Within SevenNet-0 (machine-learned potential), the (100) surface plane of MgZrSb (space group P4/nmm) (d_slab = 10.8 Å) is found to have a specific surface energy of 0.76 J/m².